According to GGA-PBEsol, a (001) slab of MnSi2 (manganese disilicide) (I4/mmm) (7.3 Å thick film) has an electronic DOS in a window of about ±0.2 eV centered on the Fermi energy of 0.899 states/eV per atom and a maximum spin magnetic moment on a single atom of 0.034 Bohr magnetons.

At the r²SCAN level, a (100)-oriented Pb4SnSe2Te3 surface (I4mm) (4.4 Å thick film) shows a surface formation energy of 0.19 J/m².

According to vdW-DF3-opt2, the (110) surface of NbRhCuIn (F-43m) (6.7 Å film) (remark: doubtful: it includes the strain energy of another functional's geometry) has a surface formation energy of 1.85 J/m².

At the GGA-PBEsol level, Sc3Ru2Ir (P-3m1) shows a cell volume per atom of 15.9 Å3/atom.

At the MS-B86bl level, neutral Se on the Co site in MnCo3Se4 (P-43m) (supercell of 32 atoms) shows an electronic DOS in a window of about ±0.4 eV centered on the Fermi energy of 0.705 states/eV per atom, a near-EF spin polarization of 6.51 %, a net spin magnetic moment per cell of 41.04 Bohr magnetons and a maximum spin magnetic moment on a single atom of 3.943 Bohr magnetons.

According to r2SCAN+rVV10, an isolated sheet of PbSnSe2 (R3m) (N = 2 layers) has a mean NN distance of 2.799 Å, a distance between the outermost atomic planes of 13.68 Å and an average layer spacing d_avg of 8.242 Å.

According to r²SCAN, a neutral native Sr interstitial in SrInBi2 (P4/mmm) (supercell of 32 atoms) has an electronic DOS in a window of about ±0.4 eV centered on the Fermi energy of 0.416 states/eV per atom.

At the r²SCAN level, a (11-20)-oriented MgHfAs2 surface (R-3m) (5.7 Å thick film) shows a theoretical VBM–CBM gap of 0.00 eV.

According to HISS, NiBi2 (Pa-3) has a theoretical VBM–CBM gap of 0.00 eV.

At the GGA-PBEsol level, a (10-11)-oriented Co2NiCu2 surface (R-3m) (8.5 Å thick film) shows a net magnetic moment μ of 0.81 Bohr magnetons per atom.

According to HSE, YPdAuAg (I-4m2) has a theoretical VBM–CBM gap of 0.00 eV.

At the MACE-MPA-0 (machine-learned potential) level, Ba5Sb2O2 (C2/m) shows a formation energy per atom of -1.71 eV atom⁻¹.

At the HISS level, a (101) film of RuIrCu (about 10 Å thick, with Ni for the outermost Cu) shows a work function Φ of 4.75 eV.

According to GGA-PBEsol, substitutional Cl on the Se site in a sheet of GaSe (gallium selenide) (1 of 18 replaced) has a theoretical max. energy gap near EF of 1.609 eV and a theoretical HOMO-LUMO gap of 0.000 eV.

At the vdW-DF level, a (101) slab of CaCl2 (calcium chloride) (P4_2/mnm) (13.9 Å thick film) (remark: doubtful: the cells may differ in a second way, such as a distortion that only some of them made, so their differences needn't come from the stated change) shows a surface formation energy of 0.40 J/m².

At the r2SCAN+D3(BJ) level, neutral Mo on the Te site (site 1 of 3) in Mo4S5Te3 (Pm) (supercell of 24 atoms) shows an average outward relaxation of the first-neighbor shell around the defect of -0.079 Å and a maximum displacement of a host atom from its unrelaxed position of 0.116 Å.

At the r2SCAN+D3(BJ)-ATM level, B substituting for C in calcite CaCO3 (R-3c) (1 in 8) shows a net spin magnetic moment per cell of 1 Bohr magnetons and a maximum spin magnetic moment on a single atom of 0.231 Bohr magnetons.

At the optB88-vdW level, the (010) surface of YAlN2 (Pna21) (14.0 Å film) shows a theoretical VBM–CBM gap of 2.08 eV.

According to HSE, a (10-10)-oriented Co2NiGa3 surface (P-3m1) (10.5 Å thick film) (remark: doubtful) has a work function Φ of 4.52 eV.

At the r²SCAN level, neutral As on the In site in InAlAsSb (P3m1) (36-atom supercell, referenced to the pure elements) shows a defect formation enthalpy ΔHf of 1.89 eV.

According to HSE, Nb4Sn3 (I4/mmm) (remark: doubtful: it includes the strain energy of another functional's geometry) has a formation energy per atom of -0.21 eV atom⁻¹.

At the MS1 level, substitutional Cd on the Hf site in rock-salt hafnium nitride (Fm-3m) (12.5% Cd doping) shows an electronic DOS in a window of about ±0.4 eV centered on the Fermi energy of 0.274 states/eV per atom.

According to PBEsol+D3, a sheet of SiBiTe3 (P-31m) (2 layers) has a CBM depth below vacuum of 4.07 eV.

At the GGA-PBEsol level, TaNi7 (Fm-3m) (remark: doubtful: two programs disagree under PBEsol) shows an electronic DOS in a window of about ±0.4 eV centered on the Fermi energy of 1.304 states/eV per atom and a near-EF spin polarization of -10.14 %.